Simulation summary

1. copper (Fm-3m), Ta-Cl pair (Ta on Cu's site and Cl on Cu's site), supercell size 108 sites, actual separation 4.96 Å, lattice-site separation 5.05 Å, 1 shared neighboring host atom: r2SCAN d_min(Cl-Cu) 2.43 Å, off-centre shift of chlorine relative to its lattice site 0.10 Å